crystal, case, method, remark, optical bandgap increase with EF raised rigidly in the undoped host bands to give the same electron count [eV], optical effective mass of the undoped host in the rigid-band approximation at the same electron concentration [m_0], unscreened plasma energy of the undoped host in the rigid-band approximation at the same electron concentration [eV]
"Re-doped β-Ga2O3 (C2/m, 4.17% of Ga sites substituted, 1.6×10²¹ cm⁻³)", "neutral impurity under periodic boundary conditions, site surrounded by 6 O, site-symmetry group m (Cs), cell held at the undoped r2SCAN lattice, without spin-orbit coupling", TASK on r²SCAN geometries, "the same calculation in HSE06 missed its lab check; dopant states pin the Fermi level, so the carrier count is an estimate", 0.162, 0.316, 0.456